DFT results

GaSb (gallium(III) antimonide), (110)-oriented surface, 17.3 Å film / HSE06 / CBM depth below vacuum 3.75 eV [lab value: electron affinity 4.06 eV (single crystal, (110) face, photoelectric threshold minus gap)]
Ag4Cs2Cl4IBr (space group Pm) / PBE (remark: doubtful: it includes the strain energy of another functional's geometry) / ΔE_mix vs. P21/m CsAg2Cl2I and P21/m CsAg2Cl2Br 1.015 meV per atom
rock-salt MgSe (space group Fm-3m), (001) surface, 13.6 Å film / PBE / CBM depth below vacuum 3.65 eV
(110) NbTi2N3 surface (space group I4/mmm), 8.6 Å film / PET-OMat-S (machine-learned potential) / surface energy per unit area 0.90 J/m2
SrZn2Sb2 (space group P-3m1), neutral Sr vacancy, 30-atom cell, from the pure elements / PBEsol / formation energy 3.31 eV
In3GaS6 (space group R3), neutral Xe interstitial, 30-atom cell, from the pure elements / LDA (remark: doubtful: it includes the strain energy of another functional's geometry) / formation energy 2.82 eV
AlSc2YN4 (space group R3m) / PBEsol / lattice parameter a 3.175 Å / unit-cell parameter c 30.87 Å / volumetric mass density 4.839 g/cm3 / average nearest-neighbor distance ⟨dNN⟩ 2.215 Å / mean nearest-neighbour (NN) distance of scandium for a coordination number of 6 2.241 Å
MnBi (manganese bismuthide) (space group P63/mmc), (11-20)-oriented surface, 8.4 Å film / MS2 (remark: doubtful: it includes the strain energy of another functional's geometry) / surface energy per unit area 0.92 J/m2
PbHgTe2 (space group R3m), sheet, 1 layer / SCAN / ionization potential 5.29 eV
beta-trisilicon tetranitride, neutral H interstitial (H_i), 28-atom cell / PBEsol / greatest distance moved by any host atom 0.242 Å
L10 PdAg / EAM (force field) / bulk modulus K 145 GPa
ordered In0.25Al0.75As (space group P-4m2), neutral vacant Al site (VAl) (site 2 of 2), 32-atom cell / LDA / calculated widest DOS gap near the Fermi level EF 0.652 eV / calculated HOMO-LUMO gap 0.000 eV
CsMgCl3 (space group P63/mmc), (10-10) surface, 12.5 Å film / PBEsol / CBM depth below vacuum 1.08 eV
AuIn2 (space group Fm-3m), (111) surface, 11.6 Å film / PBE / DOS near EF (about ±0.2 eV) 0.497 states/eV per atom
MoW2 (space group Fmmm) / rSCAN / DOS near EF (about ±0.4 eV) 0.509 states/eV per atom
NbSiC2 (space group P3m1) / PBEsol / lattice parameter a 3.200 Å / unit-cell parameter c 16.42 Å
SnZrBa2O6 (space group Fm-3m) / r2SCAN / lattice parameter a 8.331 Å
MoWSe2Te2 (space group Cm), 2D slab, 1 layer / LDA / CBM depth below vacuum 3.89 eV
Ta4C3P (space group Pm-3m) / PET-OMat-S (machine-learned potential) / bulk modulus K 259 GPa
eta-Hf3N2 (space group R-3m), (11-20) surface, 8.0 Å film / r2SCAN / WF 3.23 eV
(001) Al2CuTi3 surface (space group P2/m), 6.8 Å film / PBE / DOS near EF (about ±0.2 eV) 1.345 states/eV per atom / spin polarisation in the vicinity of the Fermi level 2.61 % / highest spin moment of any atom 0.138 μ_B
BiIn2SbTe6, neutral In vacancy (site 2 of 2) in a sheet, 20-atom cell, from the pure elements / PET-OMat-S+D3(BJ) (machine-learned potential) / formation energy 1.42 eV
TaMoS3Se (space group P3m1), As substituting for S (site 2 of 3), 16.7% As / r2SCAN+D3(BJ) (remark: doubtful) / DOS near EF (about ±0.4 eV) 0.520 states/eV per atom
MoW2NbS8 (space group Pmm2), neutral antisite S on the W sublattice (SW) (site 1 of 2), 24-atom cell / GFN1-xTB (tight binding) / DOS near EF (about ±0.4 eV) 0.247 states/eV per atom
lithium niobite (LiNbO2), Cl atom occupying an O lattice site (ClO), 1 in 16 / SevenNet-0+D3(BJ) (machine-learned potential) / ΔE_sub 2.96 eV
AlBN2, (11-20) slab, about 7 Å thick ({110} on the underlying cubic axes), with As for the outermost Al / optB88-vdW / ionization potential 5.82 eV
Suzuki-type VLi6Cl8, neutral vacant Cl site (Va_Cl) (6-fold site), 30-atom cell / HSE06 / calculated widest DOS gap near the Fermi level EF 2.260 eV / calculated HOMO-LUMO gap 0.969 eV / total spin moment per cell 6.992 μ_B / highest spin moment of any atom 2.656 μ_B
GeBiSbTe4 (space group R3m), neutral antisite Sb on the Bi sublattice (SbBi), 28-atom cell, from the pure elements / rev-vdW-DF2 / formation energy 0.20 eV
ordered Sn0.25Si0.75 (space group R3m), Sb atom occupying a Sn lattice site (SbSn), 1 in 7 / LDA / ΔE_sub 0.40 eV
NbC (niobium(IV) carbide) (space group I4/mmm), P atom occupying a C lattice site (PC), under +1.6% of biaxial strain in the (001) plane, 1 in 16 / PBEsol / ΔE_sub 0.82 eV
Ni (nickel), (111)-oriented surface, 12.0 Å film / PBEsol / magnetic moment 0.63 μB/atom
1T-platinum(IV) selenide (space group P-3m1), 2D slab, 1 layer / PBE+D3(BJ) / cleavage energy 0.66 J/m2